| Compound | Space group | System | Functional | Surface energy σ [J/m2] |
|---|---|---|---|---|
| Co2 Er3 Ge4 (001) | No. 12 | - | r²SCAN | 1.24 |
| CuBe2GaSe4 | I-4 | (103) surface | r2SCAN+rVV10 | 0.75 |
| Cu3HgTe2 | C2/m | (20-5) surface | r2SCAN+rVV10 | 0.32 |
| hexagonal zirconium monoxide (21-30) | - | - | r²SCAN | 2.05 |